Computed values

Mg2In8Sn (space group P4/mmm) | r²SCAN | bulk modulus 44 GPa